DFT results

| Compound | Space group | System | Functional | Remark | Result |
|---|---|---|---|---|---|
| Al₃BN₂P₂ | P-4m2 | +1.6% (001) biaxial strain | TPSS | - | total energy per atom referenced to zero strain 4.291 meV per atom; mean in-plane normal stress in the tension-positive convention 3.290 GPa |
| In7P2As2Sb3 | R3m | -2.4% uniaxial strain along [0001] | r2SCAN | - | total energy per atom referenced to zero strain 4.791 meV per atom; uniaxial tensile stress (negative in compression) -2.073 GPa |
| zincblende mercury(II) telluride | - | -1.5% strain along the [110] axis, no transverse cell relaxation | PET-MAD-S 1.6 (machine-learned potential) | - | total energy per atom referenced to zero strain 1.323 meV per atom; uniaxial tensile stress (negative in compression) -0.828 GPa |
| spinel titanium disulphide | - | under +6.75% shear between [110] and [001] | PBEsol | - | total energy per atom referenced to zero strain 10.57 meV per atom; shear stress 2.682 GPa |
| β-trisilicon tetranitride | - | under +2.25% shear between [0001] and [1-100] | PBEsol | - | total energy per atom referenced to zero strain 1.597 meV per atom; shear stress 2.172 GPa |
| monoclinic HfO2 | P21/c | +1% uniaxial strain along [001] | r2SCAN | - | total energy per atom referenced to zero strain 0.665 meV per atom; uniaxial tensile stress (negative in compression) 2.240 GPa |
| BaZnTe₂O₇ | Ama2 | -2% (001) biaxial strain | r2SCAN | - | total energy per atom referenced to zero strain 7.505 meV per atom; mean in-plane normal stress in the tension-positive convention -4.362 GPa |
| beta-mercury(II) sulfide | - | (001) plane strained biaxially by +3%, remaining dimensions unchanged | optPBE-vdW | - | total energy per atom referenced to zero strain 14.12 meV per atom; mean in-plane normal stress in the tension-positive convention 2.650 GPa |
| Al₂BP₃ | P3m1 | -0.5% (0001) biaxial strain | PBEsol | - | total energy per atom referenced to zero strain 0.547 meV per atom; mean in-plane normal stress in the tension-positive convention -0.994 GPa |
| Ag₂HgGeTe₄ | I-42m | +0.5% (100) biaxial strain | rev-vdW-DF2 | - | total energy per atom referenced to zero strain 0.099 meV per atom; mean in-plane normal stress in the tension-positive convention 0.150 GPa |
| RbKCaSnO₄ | P2/m | +1.5% (001) biaxial strain | PBEsol+D3 | - | total energy per atom referenced to zero strain 4.174 meV per atom; mean in-plane normal stress in the tension-positive convention 2.894 GPa |
| NaYRuH6 | F-43m | -1.6% biaxial strain in the (111) plane | PET-OMAD-S (machine-learned potential) | - | total energy per atom referenced to zero strain 2.084 meV per atom; mean in-plane normal stress in the tension-positive convention -2.308 GPa |
| Na₂GeBr₂Cl₂ | Cmmm | uniaxial strain ∥ [010]: +2% | rev-vdW-DF2 | - | total energy per atom referenced to zero strain 1.125 meV per atom; uniaxial tensile stress (negative in compression) 0.651 GPa |
| 3R beta-CuCNS | R3m | +2% uniaxial strain along [11-20] | PBEsol | - | total energy per atom referenced to zero strain 0.821 meV per atom; uniaxial tensile stress (negative in compression) 0.787 GPa |
| Rb₂CdF₂I₂ | I4/mmm | (001) plane strained biaxially by -1.5%, remaining dimensions unchanged | r2SCAN | - | total energy per atom referenced to zero strain 2.925 meV per atom; mean in-plane normal stress in the tension-positive convention -1.129 GPa |
| TaV₂SiC₄ | P3m1 | +1% (10-10) biaxial strain | PET-OMat-S (machine-learned potential) | - | total energy per atom referenced to zero strain 2.360 meV per atom; mean in-plane normal stress in the tension-positive convention 3.152 GPa |
| ScZrRhCu | F-43m | +2.25% biaxial strain in the (001) plane | PET-OMAD-S (machine-learned potential) | - | total energy per atom referenced to zero strain 7.307 meV per atom; mean in-plane normal stress in the tension-positive convention 3.157 GPa |
| GaO | Imm2 | -1% uniaxial strain along [010] | r2SCAN | - | total energy per atom referenced to zero strain 0.464 meV per atom; uniaxial tensile stress (negative in compression) -0.978 GPa |
| Y₂LuAlO₆ | R-3 | +2% (10-10) biaxial strain | SevenNet-l3i5+D3(BJ) (machine-learned potential) | - | total energy per atom referenced to zero strain 7.836 meV per atom; mean in-plane normal stress in the tension-positive convention 5.116 GPa |
| β-trigermanium tetranitride | P6₃/m | (10-10) plane strained biaxially by -3%, remaining dimensions unchanged | PBEsol | - | total energy per atom referenced to zero strain 32.90 meV per atom; mean in-plane normal stress in the tension-positive convention -15.04 GPa |
| magnesium metavanadate (MgV₂O₆) | C2/m | -0.8% (001) biaxial strain | r2SCAN | doubtful: this method may have relaxed the cell to another structure than the given one | total energy per atom referenced to zero strain 0.297 meV per atom; mean in-plane normal stress in the tension-positive convention -0.414 GPa |
| 2H-tungsten(IV) sulfide | P6₃/mmc | uniaxial strain ∥ [1-100]: -3% | GFN1-xTB (tight binding) | doubtful: it relaxed to a cell whose proportions differ from the given one's by over 8% | total energy per atom referenced to zero strain 10.11 meV per atom; uniaxial tensile stress (negative in compression) -6.493 GPa |
| ZnSiPSb | Cc | +1.5% (001) biaxial strain | r2SCAN | - | total energy per atom referenced to zero strain 3.512 meV per atom; mean in-plane normal stress in the tension-positive convention 1.611 GPa |
| CaMgSeS | Amm2 | -3.6% uniaxial strain along [010] | rSCAN | - | total energy per atom referenced to zero strain 7.041 meV per atom; uniaxial tensile stress (negative in compression) -2.624 GPa |
| LiSnAs | R-3m | (10-10) plane strained biaxially by -3%, remaining dimensions unchanged | PBEsol | - | total energy per atom referenced to zero strain 13.38 meV per atom; mean in-plane normal stress in the tension-positive convention -3.558 GPa |
| Ga₃AlPAs₃ | Amm2 | +1.5% (001) biaxial strain | r2SCAN | - | total energy per atom referenced to zero strain 3.885 meV per atom; mean in-plane normal stress in the tension-positive convention 1.839 GPa |
| SrInClBr₂ | P2₁/m | +1.2% (001) biaxial strain | r2SCAN | - | total energy per atom referenced to zero strain 0.770 meV per atom; mean in-plane normal stress in the tension-positive convention 0.295 GPa |
| Rb₂HgGeSe₄ | I-42m | (100) plane strained biaxially by -1.5%, remaining dimensions unchanged | r2SCAN | - | total energy per atom referenced to zero strain 2.786 meV per atom; mean in-plane normal stress in the tension-positive convention -1.019 GPa |
| NaLi₂BiBr₆ | R-3 | +2.25% (0001) biaxial strain | r²SCAN+SOC | - | total energy per atom referenced to zero strain 3.467 meV per atom; mean in-plane normal stress in the tension-positive convention 0.812 GPa |
| ZnAlBO₄ | I-4 | -0.8% (001) biaxial strain | r2SCAN | - | total energy per atom referenced to zero strain 0.802 meV per atom; mean in-plane normal stress in the tension-positive convention -1.583 GPa |
| TaIrSi | F-43m | uniaxial strain ∥ [111]: -4.5% | BEEF-vdW | - | total energy per atom referenced to zero strain 31.75 meV per atom; uniaxial tensile stress (negative in compression) -12.85 GPa |
| Ta7Mo | Cmmm | -0.8% biaxial strain in the (010) plane | EAM (force field) | - | total energy per atom referenced to zero strain 1.669 meV per atom; mean in-plane normal stress in the tension-positive convention -1.893 GPa |